Within TPSS, MgHg₃O₂S₂ [#5] (remark: doubtful: it includes the strain energy of another functional's geometry) is found to have a mixing energy relative to Hg₂OS and Mg₂OS in the I-42d structure of -4.685 meV atom⁻¹.